When the surface reaction WHOCl₃* + H* ⟶ WOCl₃* + H₂* on the W(110) slab is calculated with optB88-vdW//rev-vdW-DF2 (remark: this method puts whole depositions too far uphill), the ΔE_rxn (species adsorbed separately) is 0.26 eV.